First-principles data

[DD-r2SCAN] alpha-gallium nitride, calcium dopant on a gallium site complexed with the hydrogen interstitial, net spin 1 μB at charge +1 and 0 μB at charge 0 (remark: such values missed their lab check): vertical emission energy for radiative capture of an electron by the defect in charge state +1 = 2.68 eV, vertical optical transition energy for hole ionization at q = +1 = 1.01 eV
[DD-r2SCAN] baddeleyite-type hafnium oxide, nitrogen dopant on an oxygen site, on the O site with 3 Hf neighbours at a mean 2.08 Å, net spin 1 μB at charge +4 and 0 μB at charge +3, in a metastable form at charge +4 (remark: it has rearranged away from the named sites; one charge is never the lowest (negative U); the host also self-traps holes; such values missed their lab check): vertical emission energy for radiative capture of a hole by the defect in charge state +3 = 0.18 eV, vertical optical transition energy for hole ionization at q = +4 = 3.06 eV
[hybrid DFT (HSE06)] diamond cubic Si (Fd-3m), Cl on Si's site, net spin 0 μB at charge +1 and 1 μB at charge 0 (remark: the spin is unsure; may be a broken-symmetry spin state; such energies were too low in their lab check): vertical emission energy for radiative capture of an electron by the defect in charge state +1 = 0.29 eV, vertical photoionization energy for electron emission from charge state 0 = 0.55 eV, vertical emission energy for radiative capture of a hole by the defect in charge state 0 = 0.59 eV, vertical optical transition energy for hole ionization at q = +1 = 0.85 eV
[HISS] beta-silicon nitride, silicon vacancy, net spin 1 μB at charge -1 and 0 μB at charge -2 (remark: such values missed their lab check): vertical emission energy for radiative capture of an electron by the defect in charge state -1 = 3.29 eV, vertical photoionization energy for electron emission from charge state -2 = 5.40 eV, vertical emission energy for radiative capture of a hole by the defect in charge state -2 = 1.23 eV, vertical optical transition energy for hole ionization at q = -1 = 3.34 eV
[HISS] alpha-quartz silica, boron dopant on a silicon site complexed with the oxygen vacancy, net spin 0 μB at charge +1 and 1 μB at charge 0, in a metastable form at charge +1 (remark: such values missed their lab check): vertical emission energy for radiative capture of an electron by the defect in charge state +1 = 1.51 eV, vertical photoionization energy for electron emission from charge state 0 = 6.94 eV, vertical emission energy for radiative capture of a hole by the defect in charge state 0 = 2.03 eV, vertical optical transition energy for hole ionization at q = +1 = 7.46 eV
[DD-r2SCAN] 4H-silicon carbide, rhodium interstitial, net spin 2 μB at charge +1 and 1 μB at charge 0, in a metastable form at charge +1 (remark: such values missed their lab check): vertical emission energy for radiative capture of an electron by the defect in charge state +1 = 1.78 eV, vertical photoionization energy for electron emission from charge state 0 = 3.00 eV, vertical emission energy for radiative capture of a hole by the defect in charge state 0 = 0.50 eV, vertical optical transition energy for hole ionization at q = +1 = 1.73 eV
[HISS] m-zirconia, rhodium dopant on a zirconium site, net spin 1 μB at charge -2 and 0 μB at charge -3 (remark: one charge is never the lowest (negative U); such values missed their lab check): vertical emission energy for radiative capture of an electron by the defect in charge state -2 = 0.34 eV, vertical photoionization energy for electron emission from charge state -3 = 2.27 eV